RPBE-D3//r2SCAN+rVV10 predicts that RuO4 adsorbed on fluorinated anatase TiO2(101), with 5.2 terminal F and 5.2 bridging F per nm² (coverage 0.86 per nm², intact) (remark: not checked against measurements) has an adsorption energy E$_{ads}$ (negative = exothermic) of -0.33 eV.
RPBE//rev-vdW-DF2 gives NiCp(NO) adsorbed on Ni-terminated δ-Ni2Si(100) (axes b < a < c) precovered with 4.8 I per nm² (A = 1.05 nm²) (remark: the same calculation in rev-vdW-DF2 missed its lab check on clean surfaces) an E$_{ads}$ (negative if bound) of 0.70 eV.
HSE06-D3//r2SCAN+rVV10 predicts that Ti(OiPr)4 adsorbed on bare GaAs(110) (coverage 0.55 per nm², intact) (remark: the same calculation in r2SCAN+rVV10 missed its lab check) has an adsorption energy E$_{ads}$ (negative = exothermic) of -2.12 eV.
HSE06-D3//r2SCAN+rVV10 gives HNMe2 adsorbed on Si(111), with one F on each top Si atom (intact molecule, surface coverage 0.87 nm^-2) (remark: not checked against measurements; an idealized termination) an adsorption energy E$_{ads}$ (negative = exothermic) of -0.55 eV.
rev-vdW-DF2 predicts that adsorbed AlCl3 on RhAl(110) (mixed Al/Rh termination, PF3 precoverage 3.0 nm⁻²) (1.01 nm² cell) (remark: this method missed its lab check on clean surfaces) has an E$_{ads}$ (negative if bound) of -1.88 eV.
r2SCAN+rVV10//rev-vdW-DF2 predicts that SiH3N(CH3)2 adsorbed on Ni/Si-terminated NiSi(111) precovered with 1.9 (Cp) per nm² (1.54 nm² cell) (remark: the same calculation in rev-vdW-DF2 missed its lab check on clean surfaces; an adsorbed state may be short-lived) has an E$_{ads}$ (negative if bound) of -0.87 eV.
rev-vdW-DF2//r2SCAN+rVV10 predicts that CF$_{2}$ on AlN(0001) terminated by a 3:1 mix of OH and H$_{2}$O on the top Al atoms (intact molecule, surface coverage 1.00 nm^-2) (remark: not checked against measurements; the slab has an unscreened polarization field; the surface is metastable, as it has a lower form; at best metastable, as a reacted form is lower in r2SCAN+rVV10) has an adsorption energy E$_{ads}$ (negative = exothermic) of -0.37 eV.
RPBE//rev-vdW-DF2 gives adsorbed RuCl3 on the mixed Ru/Si-terminated (110) surface of CsCl-type RuSi with a precoverage of 14.4 Si atoms per nm² (0.97 nm² cell) (remark: the same calculation in rev-vdW-DF2 missed its lab check on clean surfaces; the surface itself rearranges; the layer rearranges into a higher form than its reference, and a lower one may exist; an adsorbed state may be short-lived) an E$_{ads}$ (negative if bound) of -3.97 eV and a change in adsorption energy relative to the clean surface (positive = weaker binding) of -1.19 eV.
optB88-vdW//rev-vdW-DF2 gives SiH$_{3}$N(CH$_{3}$)$_{2}$ adsorbed on the Si-terminated (111) face of C54-type TiSi$_{2}$ after preadsorption of 17.6 Ti atoms per nm² (A = 1.36 nm²) (remark: the same calculation in rev-vdW-DF2 missed its lab check on clean surfaces; the program warned about an electronic state; an adsorbed state may be short-lived; it may split as it lands) an E$_{ads}$ (negative if bound) of -2.65 eV.
HSE06-D3//r2SCAN+rVV10 gives WF$_{6}$ adsorbed on bare Ge(111), with adatoms and rest atoms (2×2) (intact molecule, surface coverage 0.60 nm^-2) (remark: the same calculation in r2SCAN+rVV10 missed its lab check) an adsorption energy E$_{ads}$ (negative = exothermic) of -0.71 eV.
RPBE-D3//r2SCAN+rVV10 predicts that GaMe3 adsorbed on α-cristobalite SiO2(101) with 4.9 NH2 per nm² (intact molecule, surface coverage 0.61 nm^-2) (remark: not checked against measurements; the surface is metastable, as it has a lower form) has an adsorption energy E$_{ads}$ (negative = exothermic) of -0.99 eV.
optB88-vdW//rev-vdW-DF2 gives AlH(CH$_{3}$)$_{2}$ on the Al-terminated RuAl(100) surface with a precoverage of 3.1 Cp per nm² (A = 1.61 nm²) (remark: the same calculation in rev-vdW-DF2 missed its lab check on clean surfaces; an adsorbed state may be short-lived) an E$_{ads}$ (negative if bound) of -1.15 eV.
r2SCAN+rVV10//rev-vdW-DF2 predicts that CH3CH(CH3)OH adsorbed on Rh(111) precovered with 1.9 acac per nm² (1.57 nm² cell, acac: acetylacetonate) (remark: the same calculation in rev-vdW-DF2 missed its lab check on clean surfaces; the slab's lower magnetic state isn't used) has an E$_{ads}$ (negative if bound) of -1.33 eV.
rev-vdW-DF2 gives MoO$_{2}$Br$_{2}$ on Si/Mo(321) at an Si precoverage of 5.4 atoms/nm² (A = 1.11 nm²) (remark: this method missed its lab check on clean surfaces; it may split as it lands) an E$_{ads}$ (negative if bound) of -4.06 eV.
RPBE//rev-vdW-DF2 predicts that HCOOH adsorbed on Ru(0001) precovered with hexafluoroacetylacetonate at 1.3 per nm² (1.59 nm² cell, hfac: hexafluoroacetylacetonate) (remark: the same calculation in rev-vdW-DF2 missed its lab check on clean surfaces; an adsorbed state may be short-lived) has an E$_{ads}$ (negative if bound) of -0.29 eV.
ωB97M-V//r2SCAN+rVV10 gives BCl$_{3}$ on a-Si$_{3}$N$_{4}$ with 4.3 F and 4.3 NH per nm² (intact molecule, surface coverage 0.86 nm^-2) (remark: not checked against measurements; one small patch, and a learned potential made the glass; the surface is metastable, as it has a lower form) an adsorption energy E$_{ads}$ (negative = exothermic) of -1.14 eV.